monoclinic hafnia, complex of the O vacancy and a substitutional Nb impurity at the Hf site, O site, CN = 4 (Hf), d_avg = 2.20 Å, M = 1 μB (q = -2), 2 μB (q = -3), metastable at q = -3
functional: r2SCAN + one-dimensional multiphonon theory with HSE06 coupling
remark: one charge would lose its carrier to a band; such values missed their lab check badly, and real capture can be far faster
direct multiphonon-emission cross section for conduction-band electron capture at room temperature, q = -2: 1.1e-23 cm²